First-principles data

HSE06 run on (0 1 0)-oriented Ca2Pt2Cd surface (space group #71), film thickness 5.8 Å finished: DOS within ~0.2 eV of EF = 0.299 states/eV per atom
PBEsol run on (0 0 1)-oriented AgCu3In surface (space group #2), film thickness 6.1 Å (remark: doubtful) finished: DOS within ~0.2 eV of EF = 0.385 states/eV per atom